Formula & Space group & Case & Functional & Remark & Result \\
\hline
Ga3N6Sc2Y & P3m1 & - & DFT-LDA & - & directionally averaged hole effective mass (harmonic mean) 0.635 m_e \\
ZnF2 & P6222 & - & GGA-PBEsol & - & directionally averaged hole effective mass (harmonic mean) 1.998 m_e \\
CaO12PbSb4 & P-31m & - & vdW-DF-C09 & doubtful & directionally averaged hole effective mass (harmonic mean) 2.801 m_e \\
MoS2 & - & atomically thin sheet, uniaxial strain ε_xx = +1%, x ∥ shortest lattice vector & GGA-PBE & - & directionally averaged hole effective mass (harmonic mean) 2.808 m_e; E_strained − E_unstrained 0.999 meV/atom; in-plane uniaxial stress (+ tensile, − compressive) 1.191 N/m \\
tetragonal perovskite O3PbTi & - & - & DFT-LDA & - & directionally averaged hole effective mass (harmonic mean) 0.436 m_e \\
Mg3SeTe2 & C222 & - & r²SCAN & - & directionally averaged hole effective mass (harmonic mean) 0.544 m_e \\
ordered InSe0.5S0.5 & - & atomically thin sheet & r²SCAN & - & directionally averaged hole effective mass (harmonic mean) 4.658 m_e; average in-plane Young's modulus of the sheet 57.03 N/m \\
NbO6Pb2Sc & P4/mmm & using the Ca2ScNbO6 cell parameters & r²SCAN & doubtful & directionally averaged hole effective mass (harmonic mean) 0.475 m_e \\
Ca2O6SnTi & Amm2 & - & GGA-PBEsol & doubtful & directionally averaged hole effective mass (harmonic mean) 1.478 m_e \\
C2SiZr & R3m & - & WC & - & directionally averaged hole effective mass (harmonic mean) 0.769 m_e \\
BiGaS2Te & Imm2 & - & r²SCAN & - & directionally averaged hole effective mass (harmonic mean) 1.359 m_e \\
CaO6PbSn2 & P4/mmm & - & PW91 & doubtful & directionally averaged hole effective mass (harmonic mean) 1.748 m_e \\